DFT results

Q: What does r²SCAN+SOC give for ordered Ta0.5Nb0.5Pd5Ag2 (Cmmm) (remark: doubtful: it includes the strain energy of another functional's geometry)?
A: The alloy formation enthalpy from the I4/mmm parent compounds NbPd5Ag2 and TaPd5Ag2 is 0.043 meV per atom.